{"compound": "normal spinel magnesium orthostannate", "method": "hybrid DFT (HSE06)", "calculated direct gap Eg^dir [eV]": 3.77, "calculated band gap with SOC [eV]": 3.76}
{"compound": "LiZr2N3", "space_group": "Immm", "method": "hybrid DFT (HSE06)", "calculated direct gap Eg^dir [eV]": 1.71, "calculated band gap with SOC [eV]": 1.58}
{"compound": "ThTa2O7", "space_group": "C2/m", "method": "hybrid DFT (HSE06)", "calculated direct gap Eg^dir [eV]": 4.27, "calculated band gap with SOC [eV]": 4.25}
{"compound": "SiSeS", "space_group": "P21/c", "method": "hybrid DFT (HSE06)", "calculated direct gap Eg^dir [eV]": 3.69}
{"compound": "ZrVO4", "space_group": "P2/c", "method": "r2SCANh", "calculated direct gap Eg^dir [eV]": 2.22, "ρ_calc [g/cc]": 5.53, "energy above the convex hull of competing phases [meV/atom]": 1}
{"compound": "Mg3In2Se6", "space_group": "R3", "method": "hybrid DFT (HSE06)", "calculated direct gap Eg^dir [eV]": 2.00}
{"compound": "Mg2InSbO6", "space_group": "R3", "method": "hybrid DFT (HSE06)", "calculated direct gap Eg^dir [eV]": 4.16}
{"compound": "CaYO(BO3)", "space_group": "Pnma", "method": "hybrid DFT (HSE06)", "calculated direct gap Eg^dir [eV]": 6.07}